Simulation summary

* HfAg(101) surface (space group P4/nmm), half a layer of Hf termination above Hf: r²SCAN work function 3.56 eV
* Co2Mn0.25Nb0.75Ga (space group Fm-3m), random alloy: r²SCAN mean nearest neighbour distances (Co–Mn) 2.53 Å, mean nearest neighbour distances (Co–Nb) 2.54 Å
* HfO2 (space group Pca2_1), Ta_Hf–Zr_Hf pair: HSE transition level above valence band (+1/0) 4.67 eV, transition level below conduction band (+1/0) 1.42 eV, transition level above valence band (0/-1) 5.15 eV, transition level below conduction band (0/-1) 0.94 eV, transition level above valence band (-1/-3) 5.27 eV, transition level below conduction band (-1/-3) 0.82 eV
* Ca2BiF (space group P2_1/c), V_Bi: r²SCAN+rVV10 with HSE06 band edges zero phonon line (electron capture at charge +2) 1.12 eV, relaxation energy (electron capture at charge +2) 0.35 eV, mean phonon energy (electron capture at charge +2) 26 meV, lower bound on the Huang Rhys factor (electron capture at charge +2) 13.6, classical barrier to nonradiative capture (electron capture at charge +2) 0.43 eV, emission peak if radiative (electron capture at charge +2) 0.77 eV
* MgAlON(010) surface (space group Pca2_1), MgO termination above AlN, from the bulk band edges: r²SCAN ionization energy 4.27 eV
* LiTlS (space group P4/nmm), V_Li: HSE transition level above valence band (0/-1) 0.00 eV, transition level below conduction band (0/-1) 1.51 eV
* I-Cu2WS4 (space group I-42m), Nd on Cu's site, in the growth that favours it most: r²SCAN+rVV10 with HSE06 band edges (remark: further charges may be stable) formation energy with Fermi level in mid gap 3.52 eV
* MgCd4Te5 (space group I-4m2), F on Te's site, site 4f at 0 0.5 0.05: HSE transition level above valence band (+1/-1) 1.55 eV, transition level below conduction band (+1/-1) 0.31 eV